Sc_Al at the CSL interface between Al₃Sc(111) and wurtzite AlN(0001̄) with N termination of the AlN, Γ = 1/1.16 nm⁻² (antisite atoms), 4:13 surface-cell registry, azimuthal rotation 13.9°, AlN strained 3.2% and 3.2% by RPBE (remark: the same calculation in r2SCAN missed its lab check; an idealized interface, with no sites tried inside the AlN; the conductor would break within itself first; the fracture surfaces are metastable) -> negative of the Rice–Wang embrittling potency for an antisite atom on the Al₃Sc fracture surface 0.36 eV